Calculated properties

r2SCAN+rVV10 with HSE06 band edges run on monoclinic HfO2(10-1) on top of NaHF2(01-12) finished: valence offset (film less substrate) = 3.62 eV, conduction offset (film less substrate) = -0.124 eV
r2SCAN+rVV10 with HSE06 band edges run on LiNbO2(0001) on top of MgBe2N2(0001) finished: valence offset (film less substrate) = 0.662 eV, conduction offset (film less substrate) = -2.41 eV
r2SCAN+rVV10 with HSE06 band edges run on PbTe(110) on top of Na2S(110), fit 2 finished: valence offset (film less substrate) = 1.84 eV, conduction offset (film less substrate) = -1.36 eV
r2SCAN+rVV10 with HSE06 band edges run on RbIO3(11-20) on top of Sr2Ta2O7(010), fit 2 finished: valence offset (film less substrate) = 1.02 eV, conduction offset (film less substrate) = 0.250 eV